First-principles data

When S substituting for P in Ca2Ni4PAs3 in P-4m2 (1 in 4) is calculated with LDA (remark: doubtful: it includes the strain energy of another functional's geometry), the substitution energy is -0.22 eV.
We ran r2SCAN on C at the N position in In5AlNP5 in P1 (sublattice concentration 1/4) and found that its substitution energy is 2.17 eV.
When Sb at the Bi position (site 1 of 2) in SiBi4Te7 in P-3m1 (sublattice concentration 1/16) is calculated with r2SCAN (remark: doubtful: it includes the strain energy of another functional's geometry), the substitution energy is 0.29 eV.
We ran BEEF-vdW on Hg substituting for Cu in SrYCuSeTe2 in Cmcm (1 in 6) (remark: doubtful: it includes the strain energy of another functional's geometry) and found that its substitution energy is 1.52 eV.
When Ca at the Y position (8-fold site) in Y5Ge3 in P63/mcm (sublattice concentration 1/20) is calculated with N12 (remark: doubtful: it includes the strain energy of another functional's geometry), the substitution energy is 0.66 eV.
When Zn at the In position in Ni3InN in Pm-3m (sublattice concentration 1/8) is calculated with r²SCAN+SOC, the substitution energy is -0.13 eV.
We ran MACE-MPA-0 (machine-learned potential) on Co at the Pd position in WPdNi6 in P4/mmm (sublattice concentration 1/4) and found that its substitution energy is 0.46 eV.
When In substituting for Ga (12-fold site) in LaRhGa5 in P4/mmm (1 in 20) is calculated with optB88-vdW (remark: doubtful: it includes the strain energy of another functional's geometry), the substitution energy is 0.18 eV.